RPBE//rev-vdW-DF2 predicts that the reaction Ni(EtCp)2* → Ni(cyclo[C(CHCH3)CHCHCHCH])(EtCp)* + H* on Al/Ni-terminated NiAl(110) precovered with 1.8 CH3CH(CH2)CH3 per nm² (supercell area of 1.64 nm²) (remark: it binds differently on the clean surface) has an energy of the transition state less that on the clean surface, both relative to the gas of -0.19 eV.

RPBE//rev-vdW-DF2 predicts that the Rh(111) surface step CH<sub>3</sub>CH<sub>2</sub>I(a) → CH<sub>2</sub>CH<sub>2</sub>I(a) + H(a) (1.9 MeCp/nm² preadsorbed) (supercell area of 1.57 nm²) (remark: only an estimate, as no saddle converged; a reactant or product has no intact minimum; the clean surface's cell may differ in width; further bonds break past the saddle) has an energy of the transition state less that on the clean surface, both relative to the gas of 1.51 eV.

rev-vdW-DF2 predicts that H<sub>2</sub>* → 2 H* on (CH<sub>3</sub>)<sub>3</sub>CN-precovered Mo(321) (3.0 (CH<sub>3</sub>)<sub>3</sub>CN/nm²) (supercell area of 1.67 nm²) (remark: this method missed its lab check on clean surfaces' barriers; the layer has a lower arrangement that the search missed; the layer rearranges into a higher form than its reference, and a lower one may exist; the search may have missed a lower arrangement of the layer; the clean surface's cell may differ in width) has an energy of the transition state less that on the clean surface, both relative to the gas of 0.22 eV.

optB88-vdW//rev-vdW-DF2 gives N(CH<sub>3</sub>)<sub>2</sub>* → CH<sub>3</sub>NCH<sub>2</sub>* + H* on C-precovered, Al-terminated Al<sub>3</sub>Ti(110) (11.4 C/nm²) (supercell area of 1.4 nm²) (remark: the same calculation in rev-vdW-DF2 missed its lab check on clean surfaces' barriers; the barrier may be too high, as the path starts above the reactants' lowest state; the surface itself rearranges; may include a further rebuilding of the surface) an energy of the transition state less that on the clean surface, both relative to the gas of -1.28 eV.

r2SCAN+rVV10//rev-vdW-DF2 predicts that RhCl3* → RhCl2* + Cl* on Si-terminated RhSi(011) (MnP type, b < a < c) with 20.2 Rh nm⁻² preadsorbed (in-plane cell area 1.58 nm²) (remark: the same calculation in rev-vdW-DF2 missed its lab check on clean surfaces' barriers; the saddle is mainly another motion than the bond's breaking; the clean surface's value is doubtful) has an energy of the transition state less that on the clean surface, both relative to the gas of -2.06 eV.

RPBE//rev-vdW-DF2 gives MoF<sub>6</sub>* → MoF<sub>5</sub>* + F* on I-precovered, Si-terminated Mo<sub>3</sub>Si(110) (5.2 I/nm²) (supercell area of 1.35 nm²) (remark: it binds differently on the clean surface) an energy of the transition state less that on the clean surface, both relative to the gas of 0.01 eV.

optB88-vdW//rev-vdW-DF2 predicts that the reaction CH3CH2I* → CH2CH2I* + H* on Ru(0001) precovered with 1.3 dmbd per nm² (1.59 nm² cell, dmbd: 2,3-dimethylbutadiene) (remark: the same calculation in rev-vdW-DF2 missed its lab check on clean surfaces' barriers; a reactant or product has no intact minimum; the clean surface's cell may differ in width; the clean surface's value is doubtful; further bonds break past the saddle) has an energy of the transition state less that on the clean surface, both relative to the gas of 0.13 eV.

optB88-vdW//rev-vdW-DF2 gives the reaction AlH3(N(CH3)3)* → AlH2(N(CH3)3)* + H* on Ir(111) precovered with 2.5 Me-amd per nm² (1.61 nm² cell, Me-amd: N,N'-dimethylacetamidinate) (remark: the same calculation in rev-vdW-DF2 missed its lab check on clean surfaces' barriers; the clean surface's cell may differ in width) an energy of the transition state less that on the clean surface, both relative to the gas of 1.17 eV.

rev-vdW-DF2 predicts that the reaction Co(Me-amd)2* → Co(CH3NC(CH3)NCH2)(Me-amd)* + H* on Co/Si-terminated CoSi(100) precovered with 2.6 N(CH3)2 per nm² (1.56 nm² cell, Me-amd: N,N'-dimethylacetamidinate) (remark: this method missed its lab check on clean surfaces' barriers; the clean surface was searched harder than the layer; it binds differently on the clean surface) has an energy of the transition state less that on the clean surface, both relative to the gas of 2.46 eV.

optB88-vdW//rev-vdW-DF2 gives the reaction SiH3Cl* → SiH3* + Cl* on Si-terminated C54-TiSi2(111) precovered with 3.9 (Cp) per nm² (supercell area of 1.82 nm²) (remark: the same calculation in rev-vdW-DF2 missed its lab check on clean surfaces' barriers; the layer has a lower arrangement that the search missed; the surface itself rearranges; DFT didn't follow the whole path; the clean surface's value is doubtful; the clean surface's cell may differ in width; it binds differently on the clean surface) an energy of the transition state less that on the clean surface, both relative to the gas of 0.59 eV.

r2SCAN+rVV10//rev-vdW-DF2 gives the reaction SiH2Cl2* → SiH2Cl* + Cl* on Si-terminated NbSi2(10-12) precovered with 16.9 Nb per nm² (1.53 nm² cell) (remark: the same calculation in rev-vdW-DF2 missed its lab check on clean surfaces' barriers; the layer has a lower arrangement that the search missed; the surface itself rearranges; the layer is metastable; the clean surface's value is doubtful; further bonds break past the saddle) an energy of the transition state less that on the clean surface, both relative to the gas of -2.77 eV.

rev-vdW-DF2 gives the reaction Sc(acac)3* → Sc(CH3C(O)CHC(CH2)O)(acac)2* + H* on Al/Sc-terminated Al3Sc(111) precovered with 4.9 CH3 per nm² (2.03 nm² cell, acac: acetylacetonate) (remark: this method missed its lab check on clean surfaces' barriers; it binds differently on the clean surface) an energy of the transition state less that on the clean surface, both relative to the gas of 1.89 eV.

RPBE//rev-vdW-DF2 predicts that bond scission in Ta(CH<sub>3</sub>)<sub>3</sub>Cl<sub>2</sub>* to give Ta(CH<sub>3</sub>)<sub>2</sub>Cl<sub>2</sub>* and CH<sub>3</sub>* on Si-terminated TaSi<sub>2</sub>(10-12) with a pre-existing Cl adlayer of 7.9 atoms per nm² (supercell area of 1.53 nm²) (remark: the surface itself rearranges; counts from the reactant's rearranged layer; the top may be too high, as its layer is in a higher form than the reactant's; may include a further rebuilding of the surface; DFT didn't follow the whole path; it binds differently on the clean surface) has an energy of the transition state less that on the clean surface, both relative to the gas of 0.56 eV.

r2SCAN+rVV10//rev-vdW-DF2 gives the reaction SiH3CH3* → SiH2CH3* + H* on Si-terminated tetragonal WSi2(112) precovered with 4.8 CH3 per nm² (1.24 nm² cell) (remark: the same calculation in rev-vdW-DF2 missed its lab check on clean surfaces' barriers; the surface itself rearranges; the layer rearranges into a higher form than its reference, and a lower one may exist; the barrier may be too low, as DFT didn't follow the whole path; DFT didn't follow the whole path; it binds differently on the clean surface) an energy of the transition state less that on the clean surface, both relative to the gas of 0.52 eV.

r2SCAN+rVV10//rev-vdW-DF2 gives the reaction Ni(CH2CHCH2)(Cp)* → Ni(CH2CHCH2)* + (Cp)* on Ni-terminated δ-Ni2Si(100) (axes b < a < c) precovered with 1.9 CH2CHCH2 per nm² (1.05 nm² cell) (remark: the same calculation in rev-vdW-DF2 missed its lab check on clean surfaces' barriers; the layer rearranges into a higher form than its reference, and a lower one may exist; it binds differently on the clean surface) an energy of the transition state less that on the clean surface, both relative to the gas of 1.25 eV.

rev-vdW-DF2 gives the elementary step SiH<sub>3</sub>Cl* → SiH<sub>3</sub>* + Cl* on NiSi(111) (Ni/Si termination) precovered with 1.9 cyclopentadienyl (Cp) per nm² (supercell area of 1.54 nm²) (remark: this method missed its lab check on clean surfaces' barriers; the clean surface was searched harder than the layer; it binds differently on the clean surface; the clean surface's cell may differ in width) an energy of the transition state less that on the clean surface, both relative to the gas of -0.49 eV.